Simulation summary

DFT (r2SCAN) predicts that Mg5Cu (P-62m) has an enthalpy of formation of 0.03 eV atom⁻¹. DFT (LDA) gives VZrCN (R-3m) (remark: doubtful: it includes the strain energy of another functional's geometry) an enthalpy of formation of -1.20 eV atom⁻¹. DFT-PBEsol predicts that Zr5Te3S (Cm) has an enthalpy of formation of -1.03 eV atom⁻¹. hybrid DFT (HSE06) gives LaY4Al5 (P4/mmm) (remark: doubtful: it includes the strain energy of another functional's geometry) an enthalpy of formation of -0.48 eV atom⁻¹.